Computed values

Crystal  Case  Method  Remark  Result
gaseous MoCp2  name: bis(cyclopentadienyl)molybdenum  binary-encounter-Bethe (BEB) theory on G0W0 levels//ωB97X-D3(BJ)  not checked against measurements  electron-impact ionisation rate coefficient for Maxwellian electrons at kT = 2 eV 3.2e-15 m³/s; electron-impact ionisation rate coefficient for Maxwellian electrons at kT = 3 eV 1.5e-14 m³/s; electron-impact ionisation rate coefficient for Maxwellian electrons at kT = 5 eV 6.8e-14 m³/s; electron-impact ionisation rate coefficient for Maxwellian electrons at kT = 10 eV 2.7e-13 m³/s
amorphous In-Ga-Zn oxide (In:Ga:Zn = 3:1:2)  O atom (bonded to 1 In, 1 Ga and 1 Zn; 3.32 Å from the defect) at an O vacancy (charge 0; the missing O was bonded to 1 In and 2 Zn; nearest metals Zn at 1.7 Å, Zn at 1.8 Å, In at 1.8 Å, In at 3.2 Å and Ga at 3.5 Å)  LAK on r2SCAN geometries  such values missed their lab check; a learned potential made the glass  electric quadrupole coupling constant C_Q of the O-17 nucleus 2.61 MHz
Co atom dissolved interstitially in amorphous Si4O5N2  charge state +2, EF at midgap, averaged over the lowest-energy site of each cell  r2SCAN+rVV10 on r2SCAN geometries  not checked against measurements; a learned potential made the glass  solution energy with bulk cobalt as the reference state 3.32 eV; solution energy (atomic Co reference) -1.57 eV
monoclinic zirconium dioxide  La_Zr, net spin moment: 1 μB for charge 0, 0 μB for charge -1  DD-r2SCAN  the same atoms are lower as another defect; from an extrapolated curve; such values missed their lab check  reorganisation energy λ for q = 0, starting at the q = -1 equilibrium geometry 1.21 eV; Huang–Rhys factor in charge state 0, starting from the geometry of charge state -1 31